First-principles data

Calculations on the (110) surface of L12 ScPt3 (Pm-3m, cubic) with r2SCAN+rVV10 yield a specific surface energy of 2.58 J m-2.
With DFT (r2SCAN), we obtain for trigonal ThRhP (P-3m1, trigonal) a magnetic moment of 0.00 μB/atom.
Calculations on rhombohedral Pd3Ga4 (R-3m, rhombohedral) with DFT (r2SCAN) yield a ΔEf of -0.52 eV per atom.
Calculations on knock-on displacement of Hg in GaSb at a strain of −1% with PBEsol Born-Oppenheimer dynamics with relativistic knock-on kinematics yield a threshold electron energy for displacement of 316 keV.
Calculations on monoclinic NaLu3O5 (C2/m, monoclinic) with DFT (r2SCAN) yield a ΔEf of -3.36 eV per atom.
With DFT (PBE), we obtain for RbPt (P63/mmc) an average volume per atom of 35.2 A^3/atom.
Calculations on tetragonal Ti2SnH3 (I4/mmm, tetragonal) with DFT (r2SCAN) yield an energy relative to competing phases of 24 meV/atom and a D(EF) of 0.40 per eV per atom.
With DFT (PBE), we obtain for the (10-11) surface of hexagonal RhIrB2 (P-6m2, hexagonal) a specific surface energy of 1.84 J m-2.
Calculations on NbN on GaN with an interlayer of 11 aluminum nitride planes followed by two gallium nitride planes (strain −1%, indium in plane no. 2 of the channel) with DFT (PBEsol) (remark: planes in order from the GaN) yield a sheet carrier concentration of 31.2 10¹²/cm², an average barrier height of 1.65 eV, a minimum nitride-plane buckling of 0.57 Å, a depth of the two-dimensional electron system (2DES) of 3.54 Å and a sub-band separation of 0.960 eV.
Calculations on the (110) surface of monoclinic Rb2TiCl4F2 (C2/m, monoclinic) with HSE06, with the vacuum from r2SCAN+rVV10 yield an ionisation energy calculated with HSE06 of 7.61 eV and a depth of the HSE06 conduction band minimum below the vacuum level of 4.12 eV.
Calculations on weberite strontium pyroantimonate with DFT (r2SCAN) yield a crystal density of 5.87 g cm⁻³, an energy relative to competing phases of -52 meV/atom and an energy of cohesion of 4.93 eV per atom.
Calculations on wolframite-type magnesium molybdate with r2SCAN+rVV10 yield a ΔEf of -2.53 eV per atom. Measurements on MgMoO4 (C2/m) find a formation enthalpy of -329.9 kcal/mol (298 K).
With DFT (r2SCAN), we obtain for tetragonal NiRhIr2 (P4/nmm, tetragonal) a crystal density of 17.06 g cm⁻³, an energy relative to competing phases of 23 meV/atom, an energy of cohesion of 6.09 eV per atom and a D(EF) of 1.07 per eV per atom.
With DFT (r2SCAN), we obtain for orthorhombic YAlSi (Cmcm, orthorhombic) a crystal density of 4.07 g cm⁻³, an energy relative to competing phases of -10 meV/atom, an energy of cohesion of 4.79 eV per atom and a D(EF) of 0.28 per eV per atom.
With LDA against the same structure, we obtain for orthorhombic TiNiGe (Pnma, orthorhombic) (compare: structure) a relative energy ΔE_LDA with respect to the trial's reported lower-energy structure of 9 meV/atom.
Calculations on the (001) surface of orthorhombic KP4N7 (Pmn2_1, orthorhombic) with DFT (r2SCAN) (remark: may be polar) yield a specific surface energy of 1.61 J m-2.
With DFT (PBE), we obtain for hexagonal BaCuAu (P-6m2, hexagonal) a calculated energy gap of 0.00 eV.
Calculations on interstitial H in TmNi2Si2 (I4/mmm) with DFT (r2SCAN) (remark: 4f moments left out) yield a binding energy of an extra hydrogen atom to the host lattice of -0.36 eV, a partial atomic volume of a single added H atom of 2.0 Å^3 and a change in total magnetic moment of the cell on adding one H atom of 0.00 μB.
With DFT (PBE), we obtain for rhombohedral Pa3O4N2Br (R3m, rhombohedral) (NM calculation) a ΔEf of -2.79 eV per atom.
Calculations on tetragonal Rh3Ir2Sn2P (I4mm, tetragonal) with DFT (r2SCAN) yield a ΔEf of -0.09 eV per atom.
Calculations on the (211) surface of Au2Hg2Pb (I4/mmm) with DFT (r2SCAN) yield a specific surface energy of 0.34 J m-2.
Calculations on the (11-20) surface of NiAs-type titanium(II) sulfide with DFT (PBE) yield a specific surface energy of 1.17 J m-2.
With DFT (r2SCAN), we obtain for ErCr4Ga4Al4 (I4/mmm) a ΔEf of -0.29 eV per atom.
With DFT (r2SCAN), we obtain for rhombohedral LuSc4N5 (R-3m, rhombohedral) a modulus of rigidity of 164 GPa and a modulus of elasticity in tension of 389 GPa.
With our DFT code (r2SCAN), we obtain for WS2 grown at 575 °C (anion share 0.7) with Nb at a doping level of 10^18.15 cm⁻³ a log₁₀(p/cm⁻³) of 17.66, an acceptor depth of 0.110 eV, a log10 dopant solubility [cm^-3] of 20.39 and a dopant supersaturation of -0.845 eV.
With DFT (r2SCAN), we obtain for γ-C2S a ΔEf of -3.33 eV per atom. As measured, it has a formation enthalpy of -553.6 kcal/mol, or -3.429 eV/atom (γ, 298 K).
With VASP (PBEsol with hybrid band edges), we obtain for 1000 °C-grown Si with 10^19.4/cm³ B doping a log₁₀(p/cm⁻³) of 19.40, a log10 dopant solubility [cm^-3] of 19.59 and a dopant supersaturation of -0.0885 eV.
With our DFT code (r2SCAN), we obtain for ZnTe, doped with 10^19.7 cm⁻³ Li, grown at 1000 °C with anion share 0.9 a log₁₀(p/cm⁻³) of 19.74, an acceptor depth of 0.0447 eV, a log10 of the compensating charge density in e/cm³ of 16.9, a log10 dopant solubility [cm^-3] of 20.71 and a dopant supersaturation of -0.405 eV.
With hybrid DFT (HSE06), we obtain for monoclinic Cs2KAlO3 (C2/m, monoclinic) a calculated energy gap of 4.40 eV.
Calculations on orthorhombic Ca3Mg4Si4 (Immm, orthorhombic) with DFT-LDA yield a ΔEf of -0.43 eV per atom.
Calculations on the (011) surface of monoclinic Fe2AsP (P2_1/m, monoclinic) with learned potential, on a structure that it relaxed and DFT didn't yield a MLIP adsorption energy E_ads of C at the MLIP-relaxed geometry of 2.83 eV, a MLIP adsorption energy E_ads of O at the MLIP-relaxed geometry of 0.29 eV and a MLIP adsorption energy difference (C minus O) at MLIP-optimized geometries of 2.54 eV.
With our DFT code (r2SCAN), we obtain for GaSb grown at 600 °C (anion share 0.5) with Zn at a doping level of 10^19.3 cm⁻³ (remark: an upper limit) a log10 of the compensating charge density in e/cm³ of 12.